Computed values

Task: estimate the r2SCAN result for CsIn3 (I-4m2).
Answer: mean Bader charge (Cs) 0.70 e and mean Bader charge (In) -0.23 e

Task: estimate the r²SCAN+rVV10 result for C7H7IN2O3 (P-1).
Answer: mean Bader charge (C) 0.26 e, mean Bader charge (H) 0.19 e, mean Bader charge (O) -0.75 e, mean Bader charge (N) -0.51 e and mean Bader charge (I) 0.15 e

Q: What does r²SCAN+rVV10 give for AlCsP2Se7 (C2)?
A: The mean Bader charge (Cs) is 0.83 e, the mean Bader charge (Al) is 2.23 e, the mean Bader charge (P) is 0.53 e and the mean Bader charge (Se) is -0.59 e.

Q: What does r2SCAN give for Pd3PtTi4 (Pmmm)?
A: The mean Bader charge (Ti) is 1.38 e, the mean Bader charge (Pd) is -1.29 e and the mean Bader charge (Pt) is -1.66 e.

Q: What does r2SCAN give for AgGa3Sc4 (P4/mmm)?
A: The mean Bader charge (Sc) is 1.44 e, the mean Bader charge (Ag) is -1.34 e and the mean Bader charge (Ga) is -1.47 e.

Q: What does r²SCAN+rVV10 give for palladium dibromide (PdBr2) (C2/c)?
A: The mean Bader charge (Pd) is 0.47 e and the mean Bader charge (Br) is -0.24 e.

Q: What does r2SCAN give for SrAgAu2In (I-4m2)?
A: The mean Bader charge (Sr) is 1.47 e, the mean Bader charge (Ag) is -0.12 e, the mean Bader charge (Au) is -0.91 e and the mean Bader charge (In) is 0.48 e.

Q: What does r²SCAN+rVV10 give for Ca3BiBr3 (Pm-3m)?
A: The mean Bader charge (Ca) is 1.49 e, the mean Bader charge (Bi) is -1.93 e and the mean Bader charge (Br) is -0.85 e.

Q: What does r2SCAN give for In2PdSn4Sr2 (I4/mmm)?
A: The mean Bader charge (Sr) is 1.33 e, the mean Bader charge (Pd) is -0.71 e, the mean Bader charge (In) is -0.06 e and the mean Bader charge (Sn) is -0.45 e.

Q: What does r²SCAN+U+rVV10 give for Br8CrCsZn2 (R-3)?
A: The mean Bader charge (Cs) is 0.86 e, the mean Bader charge (Zn) is 1.02 e, the mean Bader charge (Cr) is 1.50 e and the mean Bader charge (Br) is -0.55 e.

Q: What does r2SCAN give for Cd3KNaO4 (Cm)?
A: The mean Bader charge (K) is 0.84 e, the mean Bader charge (Na) is 0.85 e, the mean Bader charge (Cd) is 1.13 e and the mean Bader charge (O) is -1.27 e.

Task: estimate the r2SCAN result for Al2MgSr2 (Immm).
Answer: mean Bader charge (Sr) 1.26 e, mean Bader charge (Mg) 1.02 e and mean Bader charge (Al) -1.77 e

Task: estimate the r2SCAN result for K3PtHS2O6Cl2 (Cmc21).
Answer: mean Bader charge (K) 0.89 e, mean Bader charge (Pt) 0.34 e, mean Bader charge (H) 0.67 e, mean Bader charge (S) 2.98 e, mean Bader charge (Cl) -0.63 e and mean Bader charge (O) -1.39 e

Task: estimate the r²SCAN+rVV10 result for PtS4Sn (P2/m).
Answer: mean Bader charge (Pt) 0.54 e, mean Bader charge (Sn) 1.65 e and mean Bader charge (S) -0.55 e

Q: What does r²SCAN+rVV10 give for CuGeInSe4 (I-4)?
A: The mean Bader charge (Cu) is 0.42 e, the mean Bader charge (In) is 1.11 e, the mean Bader charge (Ge) is 0.99 e and the mean Bader charge (Se) is -0.63 e.

Task: estimate the r2SCAN result for ScSiSr (P4/nmm).
Answer: mean Bader charge (Sr) 1.28 e, mean Bader charge (Sc) 1.31 e and mean Bader charge (Si) -2.59 e